Calculated properties

Compound  Case  Theory  Result
HfO2:(Ba,W) in the polar Pca2₁ phase, on 3.12% and 3.12% of cation sites respectively  zero pressure, one Hf30BaWO64 SQS  r2SCAN+rVV10  mean net Bader charge of Ba 1.53 e; mean net Bader charge of Hf 2.73 e; mean net Bader charge of W 3.13 e; mean net Bader charge of O -1.35 e
polar orthorhombic (Pca21) ZrO2 with Ba on 6.25% of the cation sites and compensating vacancies on 3.12% of the O sites  clamped to the polar phase's (111) plane at -2% biaxial strain, in its own lowest orientation, one quasi-random Zr30Ba2O62 cell  r2SCAN+rVV10  mean net Bader charge of Ba 1.53 e; mean net Bader charge of Zr 2.67 e; mean net Bader charge of O -1.34 e